DFT results

Ca3Pd, (010) surface slab, ca. 10 Å thick | PBEsol | lattice parameter a 6.539 Å | b-axis lattice constant 7.656 Å | mean nearest-neighbour distance 2.925 Å | vertical distance between the top and bottom atoms 8.130 Å
KBa2SbO (space group C2/m) | r2SCAN | computed band gap Eg 0.64 eV
Sc4In3N7 (space group R3), O at the N position (O_N) (site 2 of 3), 1 in every 14 substituted | HSE06 | computed largest energy gap near the Fermi level 2.986 eV | computed ε(lowest unoccupied) − ε(highest occupied) 0.000 eV
(110)-oriented Sr2MgZn surface (space group P4/mmm), 13.7 Å thick layer | r2SCAN+SOC | surface energy 0.54 J/m2
Cd7S3Se2Te2 (space group Imm2) | mTASK | computed largest energy gap near the Fermi level 1.951 eV | computed ε(lowest unoccupied) − ε(highest occupied) 1.951 eV
CdHg3STe3 (space group Amm2), Zn at the Cd position (Zn_Cd), 1 in every 4 substituted | HSE06 | substitutional energy 0.17 eV
Au4Ag3Al (space group P4/mmm), neutral Ag-on-Au antisite (13-fold site), 32-atom cell, from the pure elements | r2SCAN+D3(BJ) (remark: doubtful: it includes the strain energy of another functional's geometry) | defect formation energy 0.33 eV
protactinium diphosphide (space group P4/nmm), Sr at the Pa position (Sr_Pa), 1 in every 8 substituted | EV93 (remark: doubtful) | electronic density of states near the Fermi level (within about 0.4 eV) 0.676 states/eV per atom
KNa2P, (110) film, about 8 Å thick (on the ordered crystal's own axes), with Li for the outermost Na | TASK | CBM depth below vacuum 0.79 eV
Sc4IrCuAuIn (space group P2/m) | HISS+SOC (remark: doubtful: it includes the strain energy of another functional's geometry) | mixing enthalpy with respect to R-3m Sc4IrCu2In and R-3m Sc4IrAu2In -3.347 meV atom⁻¹
Ga4NAs3 (space group Amm2), neutral Ga vacancy defect (v_Ga) (next to 2 N), 32-atom supercell, referenced to the pure elements | MACE-MPA-0 (machine-learned potential) | defect formation energy 1.32 eV
(110)-oriented Cs2KIrH6 surface (space group Fm-3m), 6.2 Å thick layer | r2SCAN | computed lowest direct band-gap energy E_dir 2.113 eV